Computed values

Crystal, Case, Method, Remark, Result
"hydroxylated α-Al2O3(0001), with 15.3 bridging OH per nm²", "Cl atom (bonded to Sn; accepting an H bond from O; one of 4 alike) of intact adsorbed SnCl4, coverage 0.73 per nm²", HSE06 ΔSCF on r2SCAN+rVV10 geometries, "its lab check passed, but had no case like this; a bond of the surface opens", "core-level Cl 2p3/2 binding energy (from the vacuum level of the adsorbate-free surface, calibrated to one measured line) 203.43 eV"
gas-phase reaction MoCl5(OiPr) → MoCl5 + OiPr, -, ωB97M-V//PBE0-D3(BJ), "not checked against measurements; unsure, as CCSD(T) disagrees", bond dissociation enthalpy at 298 K 170.5 kJ/mol; Gibbs energy of reaction at 298 K and 1 bar 115 kJ/mol; Gibbs energy of reaction at 500 K and 1 bar 76 kJ/mol; Gibbs energy of reaction at 700 K and 1 bar 36 kJ/mol
β-Ga2O3, "C interstitial (C_i), overall spin moment 1 μB when the defect charge is +3, 0 μB when it is +2, metastable arrangement when it is +3", r²SCAN, one charge is never the lowest (negative U); from an extrapolated curve; such values missed their lab check, "relaxation energy (charge +3, from the geometry of charge +2) 1.47 eV"
amorphous HfO2 film with TiN(001) top and bottom electrodes and 5.2 × 10¹⁴ cm⁻² of extra oxygen, added F atom (bonded to 2 Hf at 2.06 to 2.08 Å with an angle of 143°; 2.5 Å into the amorphous HfO2 from the electrode's outer plane) at interstitial F (2.5 Å into the amorphous HfO2 from the electrode's outer plane) in a stack, LAK ΔSCF on r2SCAN geometries, "atoms' shifts narrowly missed their lab check; one small model of the interface; the stack has a lower, rebuilt form; includes a wider rearrangement of the stack; atoms move off their sites; the oxide's binding energies are probably too high", "core-level F 1s binding energy (from the Fermi level, calibrated to one measured line) 685.41 eV"
clean (110) surface of molybdenum, "surface Mo atom (bonded to 10 Mo, and to Cl of the adsorbate; level with the adsorbate-free surface's top heavy atom; one of 4 alike) beside reacted AlCl3 (split into AlCl (on Mo) and 2 × Cl (on Mo)), surface coverage 0.89 nm⁻²", r2SCAN on r2SCAN+rVV10 geometries, other products may be lower, "Bader charge of Mo (ground state) 0.14 e; Bader charge of Mo (with the core hole, counting its charge) -0.29 e; range of the initial-state Mo 3d5/2 shifts over the like atoms (highest less lowest) 0.08 eV"
melt-quenched amorphous InGaZnO4 (quench rate 270 K/ps), "Ga atom (bonded to 4 O; 3.91 Å from the defect) at an O vacancy (charge +2; the missing O was bonded to 2 In and 1 Ga; nearest metals Ga at 2.1 Å, In at 2.4 Å, In at 2.8 Å, Ga at 3.5 Å and In at 3.8 Å)", r²SCAN, "not checked against measurements; a learned potential made the glass; includes a lasting rearrangement of the glass; without the cell's charged background, about 0.2 eV higher per unit of positive charge; with the core hole its sign may differ", initial-state Ga 1s binding-energy shift (relative to its element's mean in the defect-free film) 0.39 eV; initial-state Ga 1s binding-energy shift (relative to the same atom without the defect) 0.54 eV
bare ruthenium(0001), "tetrakis(dimethylamido)hafnium adsorbed on a full inhibitor layer of 1,2,4-triazole (bound by triazole → C2H3N3*; 3.8 per nm²), cell footprint 1.57 nm², gas pressure set to 10 Pa", transition-state theory on rev-vdW-DF2//r2SCAN+rVV10, not checked against measurements; with estimated vibrations, "log10 of the equilibrium fractional coverage by the intact molecule, ignoring reactions (250 °C) -8.8"
Mo(CO) bound to the (001) face of β-Mo2N terminated by both molybdenum and nitrogen, -, rev-vdW-DF2, this method missed its lab check, "formation energy (against Mo(s), CH4(g), H2O(g) and H2(g)) 2.70 eV"
HF* → F* + H* on Al/Ir-terminated IrAl(110), -, optB88-vdW//rev-vdW-DF2, the same calculation in rev-vdW-DF2 missed its lab check, activation barrier from the adsorbed reactant 0.03 eV; energy of the transition state relative to the gas-phase reactant -0.26 eV
an isolated pair of neutral Se and Nb atoms, "lowest electronic state found, head-on collision, by centre-of-mass energy", scalar-relativistic CCSD(T), not checked against measurements, distance of closest approach (at 1 eV) 1.766 Å; distance of closest approach (at 3 eV) 1.711 Å; distance of closest approach (at 10 eV) 1.584 Å; distance of closest approach (at 30 eV) 1.393 Å; distance of closest approach (at 300 eV) 0.867 Å; distance of closest approach (at 1000 eV) 0.624 Å
amorphous Ga-Zn-O with Ga:Zn = 2:1, "Ga atom (bonded to 4 O at 1.82 to 1.85 Å), sample 2, generated by quenching, no defect introduced", r²SCAN, such values missed their lab check; a learned potential made the glass, quadrupole coupling C_Q of ⁷¹Ga 17.5 MHz; field-gradient asymmetry η 0.51
isolated neutral Mg–P atom pair, energetically lowest electronic state obtained, scalar-relativistic r2SCAN, -, highest occupied orbital energy (0.9 Å apart) -6.15 eV; highest occupied orbital energy (1 Å apart) -6.01 eV; highest occupied orbital energy (1.1 Å apart) -5.92 eV; highest occupied orbital energy (1.2 Å apart) -5.91 eV; highest occupied orbital energy (1.3 Å apart) -5.88 eV; highest occupied orbital energy (1.4 Å apart) -5.54 eV
amorphous phase of In-Ga-Zn-O with 3:1:1 cation stoichiometry, "O atom (bonded to 4 In at 2.12 to 2.37 Å), sample 1, generated by quenching, no defect introduced", LAK on r2SCAN geometries, such values missed their lab check; a learned potential made the glass, quadrupole coupling C_Q of ¹⁷O -2.62 MHz
gaseous Sn(vinyl)⁺, "singlet, cation of: vinyltin", ωB97X-D3(BJ), -, Hirshfeld charge on the Sn atom 0.93 e; Hirshfeld charge on the vinyl ligand 0.07 e
bare monoclinic-phase HfO2 (-111) substrate, "C atom (bonded to 2 O, and to O and Hf of the surface) of intact adsorbed CO2, surface coverage 0.76 nm⁻²", HSE06 ΔSCF on r2SCAN+rVV10 geometries, "not checked against measurements; less sure, as electrons probably drifted into a level that the hole pulls down", core-level C 1s binding-energy shift (relative to C bonded to 2 O in gaseous CO2) -2.80 eV
amorphous Hf0.5Zr0.5O2 on amorphous SiO2, Hf atom (bonded to 5 O at 1.98 to 2.14 Å; 0.9 Å into the amorphous Hf0.5Zr0.5O2 from the interface) in a stack, HSE, one small model of the interface, intrinsic-atomic-orbital (IAO) charge of Hf (ground state) 1.61 e
densified amorphous SiO2, one H2O molecule, r2SCAN+rVV10, not checked against measurements; the glass is a bond-switching model, "solution energy at the lowest site (from the free gas, negative if bound, median over 5 cells) -0.60 eV; solution energy at the lowest site with zero-point energy (from the free gas, negative if bound, median over 5 cells) -0.45 eV"
amorphous phase of In-Ga-Zn-O with 2:1:1 cation stoichiometry, "In atom (neighbours O at 2.00, 2.07, 2.12, 2.16 and 2.39 Å; nearest metal In at 3.19 Å; 2.89 Å from the defect) at interstitial H (charge 0; as H on metal; nearest metals Ga at 1.9 Å, Zn at 2.6 Å, Ga at 2.7 Å, Ga at 2.8 Å and In at 2.9 Å)", LAK on r2SCAN geometries, a learned potential made the glass; this form is never the stable one in HSE06, net s spin on the atom (in its PAW sphere) -0.001 electrons; net p spin on the atom (in its PAW sphere) -0.002 electrons; net d spin on the atom (in its PAW sphere) 0.000 electrons
"fluorinated MgO(111), with 13.1 bridging F per nm²", "Cl atom (bonded to Al; one of 3 alike) of intact adsorbed AlCl3, surface coverage 1.09 nm⁻²", PBEsol ΔSCF on r2SCAN+rVV10 geometries, "its lab check passed, but had no case like this", "core-level Cl 2p3/2 binding energy (from the vacuum level of the adsorbate-free surface, calibrated to one measured line) 204.40 eV"
bare TiN(100), "C atom (bonded to 2 H and 2 C) of intact adsorbed EtCOOH, coverage 0.86 per nm²", PBEsol ΔSCF on r2SCAN+rVV10 geometries, "not checked against measurements; at best metastable, as a reacted form is lower; the hole is probably overscreened in this small cell; a charge-transfer final state, so the main line may lie higher", "core-level C 1s binding-energy shift (relative to C bonded to 2 H and 2 C in gaseous EtCOOH, after adding the adsorbate-free surface's work function) -1.67 eV"
the gas-phase reaction Ti(C5Me5)(NEt2)3 → Ti(C5Me5)(NEt2)2 + NEt2, -, PBE0-D3(BJ), -, Ti-N distance to the leaving ligand in the reactant 1.936 Å; total Wiberg-Mayer bond order to the leaving ligand 0.94; relaxed force constant of the bond that breaks 249 N/m; Bader charge on the leaving ligand in the reactant -0.52 e; electronic dissociation energy to unrelaxed fragments 326 kJ/mol
dissociation step *Pt(CH2CHCH2)(CH2CCH2) → *Pt(CH2CHCH2) + *CH2CCH2 on the (111) facet of Pt, -, optB88-vdW//rev-vdW-DF2, the same calculation in rev-vdW-DF2 missed its lab check; the saddle has no imaginary mode on a rigid slab, activation barrier from the adsorbed reactant 0.37 eV
a-Si3N4 with 4.3 NH2/nm² and 4.3 NH/nm², "(2,4-dimethylpentadienyl)(ethylcyclopentadienyl)ruthenium adsorbed on a full inhibitor layer of acetic acid (bound by AcOH + NH2* → C2H3O2* + NH3; 4.3 per nm²), less one molecule per cell,, 1.16 nm² surface unit cell", transition-state theory on r2SCAN+rVV10, not checked against measurements; one patch of a glass that a learned potential made; the slab has a lower form; with estimated vibrations, Arrhenius activation energy of molecular desorption (250 °C) 0.90 eV; log10 of the prefactor of molecular desorption in s⁻¹ (250 °C) 18.9; log10 of the rate constant of molecular desorption in s⁻¹ (150 °C) 8.2; log10 of the rate constant of molecular desorption in s⁻¹ (250 °C) 10.3; log10 of the rate constant of molecular desorption in s⁻¹ (350 °C) 11.6
a free-standing (111) film of 5 cation layers cut from polar orthorhombic (Pca21) ZrO2, "polar axis c, in-plane lattice relaxed, with areas as cut, bare", r2SCAN on r2SCAN+rVV10 geometries, not checked against measurements; includes the effect of the field from its faces' net charge, "excess energy per surface area (mean of both faces, relative to the crystal) 1.329 J/m²; energy relative to the bulk monoclinic (P21/c) phase 429.6 meV per cation"